Computed values

Sn2Te2Se (R-3m, #166) by r2SCAN+rVV10 → E_f -0.3 eV/atom
SrPb2CrCl8 (P2/m, #10) by r2SCAN+U+rVV10 → E_f -1.7 eV/atom
K2LaBiTe4 (P2/m, #10) by r2SCAN+rVV10 → E_f -1.2 eV/atom
Ce3Rh3Si2 (Pnma, #62) by DFT (r2SCAN) → E_f -1.0 eV/atom